Simulation summary

titanium impurity at the CSL Σ5 (310)[001] symmetric tilt boundary in fcc iridium, Ir-site substitution, d = 1.8 Å from the GB plane, GB area per solute 0.94 nm²
functional: r²SCAN
remark: this method missed its lab check
segregation energy from substitutional solution in bulk iridium (negative when the solute is bound): 0.26 eV

Th at the Ir(111)/TiN(001) coincidence interface, most compressed Ir site, solute density 1/1.02 nm⁻², coincidence cell 16:11, twist 4.3°, ε(TiN) = 3.6%, 0.3%
functional: r²SCAN
remark: not checked against measurements; an idealized interface, with no sites tried inside the TiN
segregation energy from substitutional solution in bulk iridium (negative when the solute is bound): -0.67 eV